Simulation summary

HSE06 at r2SCAN's lattice gives a substitutional O impurity at the As site in zincblende AlAs (+1 charge state, C_3v configuration) (remark: the structure may be metastable in r2SCAN) an O–Al separation averaged over 3 neighbours of the defect's oxygen atom (64-site supercell, single-k-point sampling) of 1.933 angstrom.
RPBE at r2SCAN's lattice predicts that O on N's site next to O on N's site in wurtzite AlN [P63mc] (charge 0, C1 symmetry) has a mean O–Al distance over 3 neighbors of the defect O with the shorter nearest-Al distance of 1.819 angstrom and a mean O–Al distance over 3 neighbors of the defect O with the longer nearest-Al distance of 1.866 angstrom.